At the DFT-r2SCAN level, a neutral Zr vacancy in ZrO2 (space group P42/nmc) (24-atom cell) shows a total spin moment per cell of 4 μ_B and a largest atomic spin magnetic moment of 0.681 μ_B.

According to DFT-PBEsol, a (010)-oriented surface of Mo2W (space group C2/m, no. 12) (6.6 Å film) has a calculated energy band gap of 0.0 eV.

At the PET-OMat-S (machine-learned potential) level, YScAl3N5 (space group Cm) shows a ΔHf of -1.3 eV atom⁻¹.

At the PBEsol+D3(BJ) level, a (110)-oriented surface of cubic barium dichloride (space group Fm-3m, no. 225) (15.5 Å film) shows a CBM depth below vacuum of 0.6 eV.

At the DFT-PBEsol level, K2ZnS2O6 (space group R-3m) (remark: doubtful) shows a directional harmonic mean hole mass ⟨1/mh*⟩⁻¹ of 6.336 m0.

According to optB88-vdW, ordered Na2NiAl0.5Ga0.5F7 (space group C2/m, no. 12) (remark: not the ground state; doubtful) has a directional harmonic mean hole mass ⟨1/mh*⟩⁻¹ of 7.888 m0.

At the DFT-r2SCAN level, substitutional gallium on the tin site (Ga_Sn) in SnSb2Se2Te2 (space group R-3m, no. 166) (1 in 4) shows a unit-cell parameter a of 4.248 Å, a lattice constant c of 38.04 Å, a ⟨dNN⟩ (dopant site, 6-fold coordination) of 2.710 Å and a volumetric strain based on volume per atom of -1.165 %.

At the r2SCAN+rVV10 level, a (10-10)-oriented surface of SnPb2SeTe2 (space group P-3m1, no. 164) (3.9 Å film) shows a calculated energy band gap of 0.0 eV.